We ran r2SCAN+rVV10 on r2SCAN geometries on decohesion at a (111) layer of cobalt atoms substituting for rhodium in cubic Rh (Fm-3m, no. 225) (4.0 Co per nm² or 1 per 4 primitive cells of the plane, neutral cell, cut between atomic planes 2.19 Å apart) (remark: not checked against measurements; r2SCAN probably overstates the clean faces' magnetism) and found that its change in the work of rigid separation from the pure host value, per cobalt atom is -0.10 eV, its maximum traction under rigid separation (estimated at the r2SCAN peak-traction opening) is 36.4 GPa and its relative shift of the maximum traction from the pure-crystal value, estimated at the opening of maximum traction in r2SCAN is -1.8 %.